At the r2SCAN level, Sn incorporated on the Pd sublattice in PdSiZr (space group Pnma, no. 62) (1 in every 8 substituted) shows a cell parameter a of 6.653 Å, a lattice constant b of 3.929 Å, a lattice parameter c of 7.684 Å, an average distance from the impurity site to the 12 nearest atoms of 2.919 Å and a ΔV_atom/V_atom of 1.975 %.
According to PBEsol, a neutral Pd vacancy (site 2 of 2) in Mg4Pd3Au (space group R-3m) (32-atom cell) has a density of states within about 0.4 eV of the Fermi energy of 0.359 states/eV per atom.
According to PBEsol, URu2Si2 (space group C2/m) has a cell parameter a of 5.793 Å, a lattice constant b of 9.475 Å and a lattice parameter c of 4.099 Å.
According to PBEsol, a (100)-oriented surface of Ga3Sr2 (space group Fdd2, no. 43) (7.8 Å thin film) has a calculated energy gap of 0.00 eV.